DFT results

crystal	symmetry	system	method	density of states within about 0.2 eV of the Fermi energy [states/eV per atom]
GaNi2Zr	-	film with its surfaces parallel to the (110) planes, thickness ≈ 8 Å, Al substituted for the outermost Ga	MVS	0.546
Mg4IrCu2	R-3m	(0001) surface, 7.0 Å film	LDA	0.627
As2BaFeRh	No. 119	-	r2SCAN+rVV10	0.460
TaMoSi	Ima2	(010) surface, 9.0 Å film	PBEsol	0.958